{"formula": "lithium americium titanium oxide LiAmTi₂O₆", "sg": "Pmc2₁, No. 26", "xc": "r2SCAN", "nearest neighbours (Ti–O) [Å]": 1.83, "nearest neighbours (Li–O) [Å]": 2.06, "nearest neighbours (Am–O) [Å]": 2.34}
{"formula": "cervantite (SbO₂)", "xc": "r2SCAN shifted to the HSE06 gap", "refractive index at long wavelengths": 2.14, "electronic permittivity": 4.57, "refractive index at 589 nm": 2.21, "birefringence at long wavelengths": 0.104, "birefringence at 589 nm": 0.122, "Abbe number": 22, "observed": "refractive index = 2 (cervantite, at 589 nm)"}
{"formula": "Ba13Mg2", "sg": "P-1", "xc": "r2SCAN", "states at the Fermi level per eV per atom of its element (Ba 5d)": 0.78}
{"formula": "intermetallic Mg₄Rh₂AgAu", "sg": "R3̄m, No. 166", "xc": "r2SCAN", "energy of formation [eV/atom]": -0.46}
{"formula": "lanthanum rhodium silver germanide La₂Rh₃AgGe₄", "sg": "P4̄m2, No. 115", "xc": "r2SCAN", "energy of formation [eV/atom]": -0.79}
{"formula": "intermetallic Ca₆Pd₅Au", "sg": "Immm, No. 71", "xc": "r2SCAN", "nearest neighbours (Ca–Pd) [Å]": 3.02, "nearest neighbours (Ca–Au) [Å]": 3.07}
{"formula": "intermetallic LaNiAl₂", "sg": "Cmcm, No. 63", "xc": "r2SCAN", "states at the Fermi level [per eV per atom]": 0.51}
{"formula": "thallium chromium bromide Tl₄CrBr₆", "sg": "P4/mnc, No. 128", "xc": "r2SCAN+U+rVV10", "largest spin moment within a sphere [μB]": 3.57, "mean spin splitting in the top 1 eV of filled states [eV]": 0.001, "mean spin splitting in the bottom 1 eV of empty states [eV]": 0.001, "best other order less best altermagnet [meV per magnetic atom]": -0.5}